[LAK on r2SCAN geometries] cubic SrTiO3 (Pm-3m) with Nb on 6.25% of the Ti sites (1.0×10²¹ cm⁻³), periodic array of neutral dopants, at the undoped r2SCAN lattice, no spin-orbit coupling (remark: not checked against measurements; forms that distort the whole host were lower): Fermi level relative to the conduction band minimum = 0.156 eV
[TASK on r2SCAN geometries] wurtzite CdSe (P63mc) with Cl on 6.25% of the Se sites (1.1×10²¹ cm⁻³), periodic array of neutral dopants, at the undoped r2SCAN+rVV10 lattice, no spin-orbit coupling (remark: not checked against measurements): height of the Fermi level above the conduction band bottom for rigid-band doping of the pure crystal to the same free-electron density = 1.351 eV, electronic density of states at EF from the undoped band structure, rigidly filled with the same number of conduction electrons = 2.2e+21 per eV per cm³
[TASK on r2SCAN geometries] diamond:Sb (Fd-3m host, 0.781% Sb occupancy of the C sites, 1.4×10²¹ dopants per cm³), periodic charge-neutral doping, pristine r2SCAN lattice constants, SOC not included (remark: not checked against measurements): Fermi level relative to the conduction band minimum = 0.281 eV
[HSE06 on r2SCAN geometries] Zn2SnO4 (P4122) with 6.25% Si substitution for Zn (1.5×10²¹ cm⁻³), neutral dopant in a periodic supercell, site coordinated by 4 O, undoped r2SCAN lattice parameters, site symmetry 2, without SOC (remark: not checked against measurements; another form is close in energy, and other methods may prefer it): EF − E_CBM of the pure host at equal electron concentration with a homogeneous compensating background charge = 2.069 eV
[r2SCAN meta-GGA] InGaZnO4:Zr (R3m) at a doping concentration of 4.9×10²⁰ cm⁻³ (4% of In replaced), crystal with separate Ga and Zn layers, neutral dopants in a periodic supercell, undoped r2SCAN lattice parameters, without SOC (remark: not checked against measurements): EF − E_CBM of the pure host at equal electron concentration with a homogeneous compensating background charge = 0.789 eV
[LAK on r2SCAN geometries] MgZnO2 (Pmc2₁) with 6.25% Si substitution for Zn (1.3×10²¹ cm⁻³), ordered alloy phase, periodic dopants in the neutral charge state, undoped r2SCAN lattice vectors, spin-orbit effects omitted (remark: not checked against measurements): Fermi level relative to the conduction band minimum = 1.528 eV
[TASK on r2SCAN geometries] MgZnO2 (Pmc21) with Sb on 6.25% of the Zn sites (1.3×10²¹ cm⁻³), ordered alloy, periodic array of neutral dopants, at the undoped r2SCAN lattice, site symmetry m, no spin-orbit coupling (remark: not checked against measurements; another form is close in energy, and other methods may prefer it; dopant states pin the Fermi level, so the carrier count is an estimate): height of the Fermi level above the conduction band bottom for rigid-band doping of the pure crystal to the same free-electron density = 0.695 eV, electronic density of states at EF from the undoped band structure, rigidly filled with the same number of conduction electrons = 1.7e+21 per eV per cm³
[r2SCAN meta-GGA] wz-CdS (P6_3mc) with In substituting on 6.25% of the Cd sites, 1.2×10²¹ cm⁻³, ordered doping with neutral centers, lattice parameters constrained to undoped r2SCAN+rVV10 values, excluding spin-orbit coupling (remark: not checked against measurements): EF − E_CBM of the pure host at equal electron concentration with a homogeneous compensating background charge = 1.357 eV